According to r2SCAN with the coupling to phonons, Ge2Mo2N5 [P63/mmc] has an electronic heat capacity coefficient γel (r2SCAN functional) of 3.56 mJ/(mol K²).
According to r2SCAN with the coupling to phonons, TmMgGa [P6̄2m] has an electronic heat capacity coefficient γel (r2SCAN functional) of 0.79 mJ/(mol K²).
According to r2SCAN with the coupling to phonons, TmGaSi [I41md] has an electronic heat capacity coefficient γel (r2SCAN functional) of 1.10 mJ/(mol K²).
According to r2SCAN with the coupling to phonons, LiCu2Ge [Fm-3m] has an electronic heat capacity coefficient γel (r2SCAN functional) of 2.91 mJ/(mol K²).
According to r2SCAN with the coupling to phonons, Ac₂PbSe [P4/mmm] has an electronic heat capacity coefficient γel (r2SCAN functional) of 1.99 mJ/(mol K²).
According to r2SCAN with the coupling to phonons, Li₂Sc₂MgTi₂B₁₂ [R3m] has an electronic heat capacity coefficient γel (r2SCAN functional) of 13.21 mJ/(mol K²).
According to r2SCAN with the coupling to phonons, BeB₂ [P6₃mc] has an electronic heat capacity coefficient γel (r2SCAN functional) of 0.77 mJ/(mol K²).
At the r2SCAN with the coupling to phonons level, Ac₃ThBi₄ [R3̄m] shows an electronic heat capacity coefficient γel (r2SCAN functional) of 7.54 mJ/(mol K²).
At the r2SCAN with the coupling to phonons level, Dy₆ErS₈ [Fm3̄m] shows an electronic heat capacity coefficient γel (r2SCAN functional) of 14.85 mJ/(mol K²).
At the r2SCAN with the coupling to phonons level, Ti₅ZnB₄N [Pmmm] shows an electronic heat capacity coefficient γel (r2SCAN functional) of 11.76 mJ/(mol K²).
At the r2SCAN with the coupling to phonons level, LiPd₃H₄ [Pbam] shows an electronic heat capacity coefficient γel (r2SCAN functional) of 5.87 mJ/(mol K²).
At the r2SCAN with the coupling to phonons level, ScTc2 [P63/mmc] shows an electronic heat capacity coefficient γel (r2SCAN functional) of 13.33 mJ/(mol K²).
According to r2SCAN with the coupling to phonons, ZrAsTe [P4/nmm] (remark: relaxed again to a c axis 7% longer than its try's) has an electronic heat capacity coefficient γel (r2SCAN functional) of 2.47 mJ/(mol K²).
According to r2SCAN with the coupling to phonons, Mo₃Re₂Tc₃ [R32] has an electronic heat capacity coefficient γel (r2SCAN functional) of 36.35 mJ/(mol K²).
According to r2SCAN with the coupling to phonons, Sc₂Os₃Al [P6₃/mmc] has an electronic heat capacity coefficient γel (r2SCAN functional) of 22.71 mJ/(mol K²).
According to r2SCAN with the coupling to phonons, HfZr₅N₆ [C2/m] has an electronic heat capacity coefficient γel (r2SCAN functional) of 16.34 mJ/(mol K²).
According to r2SCAN with the coupling to phonons, Ti2NbWC4 [P63/mmc] has an electronic heat capacity coefficient γel (r2SCAN functional) of 7.72 mJ/(mol K²).
According to r2SCAN with the coupling to phonons, ZrNb₈ [I4/mmm] has an electronic heat capacity coefficient γel (r2SCAN functional) of 84.59 mJ/(mol K²).
According to r2SCAN with the coupling to phonons, ScHf₃N₄ [Pm3̄m] has an electronic heat capacity coefficient γel (r2SCAN functional) of 7.87 mJ/(mol K²).
According to r2SCAN with the coupling to phonons, Ni2BeSi [Fm-3m] has an electronic heat capacity coefficient γel (r2SCAN functional) of 5.25 mJ/(mol K²).
At the r2SCAN with the coupling to phonons level, Ti₈C₅ [R3̄m] shows an electronic heat capacity coefficient γel (r2SCAN functional) of 10.98 mJ/(mol K²).
At the r2SCAN with the coupling to phonons level, Zr₄Mo₄GeSiC₆ [P6̄m2] shows an electronic heat capacity coefficient γel (r2SCAN functional) of 46.62 mJ/(mol K²).
At the r2SCAN with the coupling to phonons level, TiNb4MoSn2 [Pm] shows an electronic heat capacity coefficient γel (r2SCAN functional) of 41.26 mJ/(mol K²).
According to r2SCAN with the coupling to phonons, Nb₃C₂H [Immm] has an electronic heat capacity coefficient γel (r2SCAN functional) of 4.85 mJ/(mol K²).